DFT results

An O atom (bonded to 2 In, 1 Ga and 1 Zn; 2.77 Å from the defect) at an O vacancy holding one H (charge -1; as H on metal; the missing O was bonded to 1 In, 1 Ga and 1 Zn; nearest metals In at 1.6 Å, Ga at 1.7 Å, Zn at 2.5 Å, Zn at 2.7 Å and Ga at 3.7 Å) in amorphous InGaZnO4 was studied in r2SCAN (remark: not checked against measurements; a learned potential made the glass; metals trap two of the electrons, and in HSE06 such forms are almost never as stable as charge +1; without the cell's charged background, about 0.2 eV higher per unit of positive charge; with the core hole its sign may differ), where its initial-state O 1s binding-energy shift (relative to its element's mean in the defect-free film) equals 0.07 eV and its initial-state O 1s binding-energy shift (relative to the same atom without the defect) equals -0.31 eV.